When an O atom (bonded to 1 Ga and 2 Zn; 3.01 Å from the defect) at interstitial H (charge -1; as H on metal; nearest metals Zn at 1.6 Å, In at 1.9 Å, In at 2.8 Å, Ga at 3.1 Å and In at 3.4 Å) in amorphous oxide with a metal composition of In:Ga:Zn = 3:2:1 is calculated with LAK on r2SCAN geometries (remark: such values missed their lab check; a learned potential made the glass; usually not the lowest form at this charge; includes a lasting rearrangement of the glass), the ¹⁷O quadrupolar coupling constant C_Q is 3.91 MHz.

When an O atom (bonded to 4 Zn at 1.91 to 2.07 Å) in amorphous In-Zn oxide (In:Zn = 1:2) (defect-free, quenched sample 6) is calculated with r2SCAN (remark: such values missed their lab check; a learned potential made the glass), the ¹⁷O quadrupolar coupling constant C_Q is 2.04 MHz and the quadrupole asymmetry parameter η is 0.38.

We ran r2SCAN on an O atom (bonded to 2 Ga and 2 Zn; to 1 Ga and 2 Zn without the defect; 3.82 Å from the defect) at an O vacancy (charge +2; the missing O was bonded to 1 Ga and 2 Zn; nearest metals Zn at 2.4 Å, Zn at 2.5 Å, Ga at 3.0 Å, Zn at 3.1 Å and Ga at 3.3 Å) in amorphous oxide with a metal composition of In:Ga:Zn = 1:1:2 (remark: such values missed their lab check; a learned potential made the glass) and found that its ¹⁷O quadrupolar coupling constant C_Q is 2.13 MHz and its quadrupole asymmetry parameter η is 0.73.

We ran r2SCAN on an O atom (bonded to 3 Ga at 1.78 to 2.00 Å) in amorphous form of Ga₂O₃ (defect-free, melt-quenched sample 5) (remark: such values missed their lab check; a learned potential made the glass) and found that its ¹⁷O quadrupolar coupling constant C_Q is 5.32 MHz and its quadrupole asymmetry parameter η is 0.30.

When an O atom (bonded to 3 Ga; to 2 Ga without the defect; 2.82 Å from the defect) at an O vacancy holding one H (charge +1; as H on metal; the missing O was bonded to 3 Ga; nearest metals Ga at 1.6 Å, Ga at 1.9 Å, Ga at 3.0 Å, Ga at 3.2 Å and Ga at 3.6 Å) in amorphous Ga-Zn mixed oxide with a molar Ga-to-Zn ratio of 5:1 is calculated with r2SCAN (remark: such values missed their lab check; a learned potential made the glass; includes a lasting rearrangement of the glass), the ¹⁷O quadrupolar coupling constant C_Q is 6.53 MHz and the quadrupole asymmetry parameter η is 0.77.

When an O atom (bonded to 2 In and 2 Zn; 2.88 Å from the defect) at interstitial H (charge +1; as a hydroxyl; nearest metals In at 2.7 Å, In at 2.8 Å, Zn at 2.8 Å, Zn at 2.8 Å and Ga at 3.1 Å) in amorphous oxide with a metal composition of In:Ga:Zn = 2:1:3 is calculated with HSE06 on r2SCAN geometries (remark: such values missed their lab check; a learned potential made the glass; includes a lasting rearrangement of the glass), the ¹⁷O quadrupolar coupling constant C_Q is -4.00 MHz.

We ran LAK on r2SCAN geometries on an O atom (bonded to 1 In, 1 Ga and 1 Zn; 3.54 Å from the defect) at interstitial H (charge -1; as H on metal; nearest metals Ga at 1.6 Å, Zn at 2.2 Å, Zn at 2.6 Å, Ga at 3.1 Å and Ga at 3.2 Å) in amorphous oxide with a metal composition of In:Ga:Zn = 1:2:1 (remark: such values missed their lab check; a learned potential made the glass; usually not the lowest form at this charge; includes a lasting rearrangement of the glass) and found that its ¹⁷O quadrupolar coupling constant C_Q is 5.71 MHz.

We ran HSE06 on r2SCAN geometries on an O atom (bonded to 3 In and 1 Ga; 3.13 Å from the defect) at interstitial H (charge +1; as a hydroxyl; nearest metals Zn at 2.4 Å, In at 2.6 Å, In at 2.7 Å, In at 2.8 Å and In at 3.4 Å) in amorphous In-Ga-Zn oxide (In:Ga:Zn = 3:1:1) (remark: such values missed their lab check; a learned potential made the glass) and found that its ¹⁷O quadrupolar coupling constant C_Q is 3.44 MHz.

We ran HSE06 on r2SCAN geometries on an O atom (bonded to 2 In and 2 Zn; 3.31 Å from the defect) at interstitial H (charge -1; as H on metal; nearest metals Zn at 1.6 Å, In at 1.9 Å, Zn at 2.7 Å, Zn at 3.0 Å and Zn at 3.1 Å) in amorphous In-Zn mixed oxide with a molar In-to-Zn ratio of 1:3 (remark: such values missed their lab check; a learned potential made the glass; usually not the lowest form at this charge) and found that its ¹⁷O quadrupolar coupling constant C_Q is 2.03 MHz.

When an O atom (of a hydroxyl; neighbours Ga at 1.93 Å (which has 4 O), Ga at 2.17 Å (5 O); H at 0.971 Å; 0.97 Å from the defect) at interstitial H (charge +1; as a hydroxyl; nearest metals Ga at 2.4 Å, Ga at 2.7 Å, Ga at 2.7 Å, Ga at 3.4 Å and In at 3.5 Å) in amorphous In-Ga-Zn oxide (In:Ga:Zn = 2:3:1) is calculated with r2SCAN (remark: such values missed their lab check; a learned potential made the glass), the ¹⁷O quadrupolar coupling constant C_Q is -5.78 MHz and the quadrupole asymmetry parameter η is 0.56.

When an O atom (bonded to 4 In; 2.94 Å from the defect) at an O vacancy holding one H (charge +1; as H on metal; the missing O was bonded to 4 In; nearest metals In at 2.0 Å, In at 2.5 Å, In at 2.6 Å, In at 3.4 Å and In at 4.2 Å) in amorphous oxide with a metal composition of In:Ga:Zn = 10:1:1 is calculated with LAK on r2SCAN geometries (remark: such values missed their lab check; a learned potential made the glass), the ¹⁷O quadrupolar coupling constant C_Q is -3.99 MHz.

When an O atom (bonded to 2 Ga and 1 Zn at 1.87 to 1.95 Å) in amorphous Ga-Zn mixed oxide with a molar Ga-to-Zn ratio of 1:1 (defect-free, melt-quenched sample 8) is calculated with HSE06 on r2SCAN geometries (remark: such values missed their lab check; a learned potential made the glass), the ¹⁷O quadrupolar coupling constant C_Q is 5.89 MHz.

We ran HSE06 on r2SCAN geometries on an O atom (bonded to 3 In and 1 Ga; 3.09 Å from the defect) at interstitial H (charge +1; as a hydroxyl; nearest metals Ga at 2.4 Å, In at 2.6 Å, In at 2.7 Å, In at 2.8 Å and In at 3.1 Å) in amorphous In-Ga mixed oxide with a molar In-to-Ga ratio of 3:1 (remark: such values missed their lab check; a learned potential made the glass) and found that its ¹⁷O quadrupolar coupling constant C_Q is -1.86 MHz.

We ran r2SCAN on an O atom (bonded to 4 In at 2.16 to 2.34 Å) in amorphous In-Ga oxide (In:Ga = 2:1) (defect-free, quenched sample 8) (remark: such values missed their lab check; a learned potential made the glass) and found that its ¹⁷O quadrupolar coupling constant C_Q is 1.50 MHz and its quadrupole asymmetry parameter η is 0.28.

When an O atom (bonded to 3 Ga; 2.87 Å from the defect) at an O vacancy holding one H (charge -1; as H on metal; the missing O was bonded to 3 Ga; nearest metals Ga at 2.0 Å, Ga at 2.0 Å, Ga at 2.6 Å, In at 3.2 Å and Ga at 3.3 Å) in amorphous In-Ga mixed oxide with a molar In-to-Ga ratio of 1:2 is calculated with LAK on r2SCAN geometries (remark: such values missed their lab check; a learned potential made the glass; metals trap two of the electrons, and in HSE06 such forms are almost never as stable as charge +1), the ¹⁷O quadrupolar coupling constant C_Q is 5.42 MHz.

We ran HSE06 on r2SCAN geometries on an O atom (bonded to 2 Ga and 1 Zn at 1.83 to 2.13 Å) in amorphous Ga-Zn mixed oxide with a molar Ga-to-Zn ratio of 2:1 (defect-free, melt-quenched sample 3) (remark: such values missed their lab check; a learned potential made the glass; the sign means little, as η is near 1) and found that its ¹⁷O quadrupolar coupling constant C_Q is -4.99 MHz.

When an O atom (bonded to 1 In and 2 Ga; 3.86 Å from the defect) at interstitial H (charge +1; as a hydroxyl; nearest metals Ga at 2.4 Å, Ga at 2.4 Å, Ga at 2.8 Å, Zn at 3.0 Å and Ga at 3.1 Å) in amorphous oxide with a metal composition of In:Ga:Zn = 1:4:1 is calculated with r2SCAN (remark: such values missed their lab check; a learned potential made the glass), the ¹⁷O quadrupolar coupling constant C_Q is 3.58 MHz and the quadrupole asymmetry parameter η is 0.51.

We ran r2SCAN on an O atom (bonded to 2 In and 1 Zn at 1.94 to 2.09 Å) in amorphous In-Zn mixed oxide with a molar In-to-Zn ratio of 2:1 (defect-free, melt-quenched sample 5) (remark: such values missed their lab check; a learned potential made the glass; the sign means little, as η is near 1) and found that its ¹⁷O quadrupolar coupling constant C_Q is 4.26 MHz and its quadrupole asymmetry parameter η is 1.

We ran LAK on r2SCAN geometries on an O atom (bonded to 1 Ga and 2 Zn; 3.73 Å from the defect) at interstitial H (charge -1; as a hydroxyl; nearest metals Zn at 2.4 Å, Zn at 2.4 Å, Zn at 2.4 Å, Zn at 2.7 Å and Ga at 2.9 Å) in amorphous Ga-Zn mixed oxide with a molar Ga-to-Zn ratio of 1:2 (remark: such values missed their lab check; a learned potential made the glass; it may ionize in a larger cell; metals trap two of the electrons, and in HSE06 such forms are almost never as stable as charge +1; includes a lasting rearrangement of the glass) and found that its ¹⁷O quadrupolar coupling constant C_Q is -4.16 MHz.

We ran HSE06 on r2SCAN geometries on an O atom (bonded to 3 In and 1 Ga; 3.62 Å from the defect) at an O vacancy (charge +2; the missing O was bonded to 2 In and 1 Ga; nearest metals Ga at 2.0 Å, In at 2.2 Å, In at 2.5 Å, Ga at 3.3 Å and Zn at 3.6 Å) in amorphous oxide with a metal composition of In:Ga:Zn = 2:1:2 (remark: such values missed their lab check; a learned potential made the glass; includes a lasting rearrangement of the glass) and found that its ¹⁷O quadrupolar coupling constant C_Q is 2.55 MHz.

We ran r2SCAN on an O atom (bonded to 1 In and 2 Ga; to 2 In and 2 Ga without the defect; 3.39 Å from the defect) at interstitial H (charge -1; as a hydroxyl; nearest metals Ga at 2.4 Å, Zn at 2.4 Å, In at 2.5 Å, In at 2.8 Å and Ga at 3.3 Å) in melt-quenched amorphous InGaZnO₄ (quench rate 3 K/ps) (remark: such values missed their lab check; a learned potential made the glass; it may ionize in a larger cell; metals trap two of the electrons, and in HSE06 such forms are almost never as stable as charge +1; includes a lasting rearrangement of the glass) and found that its ¹⁷O quadrupolar coupling constant C_Q is 5.22 MHz and its quadrupole asymmetry parameter η is 0.42.

When an O atom (bonded to 1 In and 3 Zn; 3.55 Å from the defect) at an O vacancy (charge 0; the missing O was bonded to 3 In and 1 Zn; nearest metals Zn at 1.6 Å, In at 2.1 Å, In at 2.3 Å, In at 2.8 Å and In at 2.9 Å) in amorphous oxide with a metal composition of In:Ga:Zn = 5:1:6 is calculated with LAK on r2SCAN geometries (remark: such values missed their lab check; a learned potential made the glass), the ¹⁷O quadrupolar coupling constant C_Q is -1.59 MHz.

When an O atom (bonded to 1 In and 2 Ga; 3.92 Å from the defect) at an O vacancy holding one H (charge -1; as H on metal; the missing O was bonded to 1 In and 2 Ga; nearest metals Ga at 1.3 Å, Ga at 1.8 Å, In at 2.4 Å, Ga at 3.1 Å and Ga at 3.6 Å) in amorphous In-Ga oxide (In:Ga = 1:5) is calculated with LAK on r2SCAN geometries (remark: such values missed their lab check; a learned potential made the glass; the structure isn't a minimum in HSE06; it may ionize in a larger cell; metals trap two of the electrons, and in HSE06 such forms are almost never as stable as charge +1), the ¹⁷O quadrupolar coupling constant C_Q is 4.91 MHz.

When an O atom (neighbours Zn at 1.89 Å (which has 4 O), Zn at 2.02 Å (4 O), Ga at 2.02 Å (5 O), Zn at 2.03 Å (4 O); 3.12 Å from the defect) at an O vacancy with one H 3.6 Å away (charge -1; as H on metal; the missing O was bonded to 4 Zn; the metals nearest to the vacant site are Zn at 1.6 Å, In at 1.6 Å, Zn at 1.9 Å, Zn at 3.3 Å and Zn at 3.5 Å) in amorphous In-Ga-Zn oxide (In:Ga:Zn = 1:3:6) is calculated with r2SCAN (remark: such values missed their lab check; a learned potential made the glass; metals trap two of the electrons, and in HSE06 such forms are almost never as stable as charge +1), the ¹⁷O quadrupolar coupling constant C_Q is -1.55 MHz and the quadrupole asymmetry parameter η is 0.20.